DFT results

Compound  Space group  Functional  Remark  Result
Ba3Cd2Sc2P2O5  I4/mmm  r2SCAN  -  formation energy per atom -2.5 eV/atom
monoclinic Sc3B4C  C2/m  r2SCAN  the magnetic order is undecided  site magnetic moment (max.) 0.05 Bohr magnetons; μ_0M_s 0.01 T; Fermi-level spin polarization magnitude 0.00 %
hexagonal Co3V11  P6/mmm  r2SCAN  -  volume per atom 13 Å³/atom
TiNb2O4  P1  r2SCAN+U  -  formation energy per atom -2.7 eV/atom